According to RPBE + Boltzmann transport, InLu2Ni2 (space group #65) (in the setting with a < b) (remark: the same calculation in r2SCAN missed its lab check) has a λ_a at 295 K, electron mean free path from (ρλ)_a/ρ_ph,a of 9.05 nm, a b-axis electron mean free path at 295 K, ρλ/ρ_ph of 8.46 nm, an electron mean free path in the c direction at 295 K, as the ρλ product over the electron-phonon resistivity of 8.91 nm, an a-axis electron mean free path at 295 K (current-weighted average) of 9.90 nm, a current-weighted electron MFP along b at 295 K of 8.98 nm and a λ_e along c (current-weighted, T = 295 K) of 9.68 nm.

According to r²SCAN + Boltzmann transport, MoPt2-type Pt2W (remark: this method missed its lab check) has a λ_a at 295 K, electron mean free path from (ρλ)_a/ρ_ph,a of 5.54 nm, a b-axis electron mean free path at 295 K, ρλ/ρ_ph of 5.73 nm, an electron mean free path in the c direction at 295 K, as the ρλ product over the electron-phonon resistivity of 5.26 nm, an a-axis electron mean free path at 295 K (current-weighted average) of 7.53 nm, a current-weighted electron MFP along b at 295 K of 6.15 nm and a λ_e along c (current-weighted, T = 295 K) of 6.11 nm.